First-principles data

[optB86b-vdW] La2ScSi2 (Immm) (remark: doubtful: it includes the strain energy of another functional's geometry): energy of formation = -0.68 eV/atom